DFT results

Task: estimate the r²SCAN+D3(BJ) result for VClBr3 [Pmn21].
Answer: longest V bond length in the first coordination shell 2.282 Å

Task: estimate the DFT-r2SCAN result for Si2CGe [P-4m2] (under 10 GPa).
Answer: cell length a 3.362 Å, c-axis length 4.971 Å, density 4.161 g/cm3, avg. NN distance r_NN 2.022 Å, minimum distance from Si to its nearest neighbors 1.943 Å and longest Si bond length in the first coordination shell 1.943 Å

Task: estimate the SevenNet-0 (machine-learned potential) result for Mg9InGa2 [P4/mmm].
Answer: wavenumber of the lowest-lying optical phonon at the Brillouin zone centre (negative if imaginary) 44.53 cm⁻¹

Task: estimate the DFT-HSE06 result for Cs2HgFBr3 [Immm].
Answer: computed E_g^dir 3.287 eV